[r2SCAN+rVV10] 4H-SiC(0001) with 1 ML of H (one atop each surface Si), reaction Si-H* + Ru(tmm)(CO)3 → Si-Ru(CO)3(tmm·H)* (Ru(tmm)(CO)3 = tricarbonyl(trimethylenemethane)ruthenium), 0.98 nm² supercell (remark: on the hexagonally stacked one of this polytype's two terraces): final-state (FS) bond length of the new H–C bond = 1.09 Å, final-state (FS) bond length of the new Ru–Si bond = 2.70 Å
[r2SCAN+rVV10] β-Si3N4(0001) with 6.0 OH/nm² and 6.0 NH/nm², reaction N-H* + Ru(C6H6)(chd) → N-Ru(chd)(C6H6·H)* (Ru(C6H6)(chd) = (benzene)(1,3-cyclohexadiene)ruthenium), 1.50 nm² supercell (remark: other bonds change too; the path runs on past a lower product; the slab has a lower form): final-state (FS) bond length of the new H–C bond = 1.10 Å, final-state (FS) bond length of the new Ru–N bond = 2.33 Å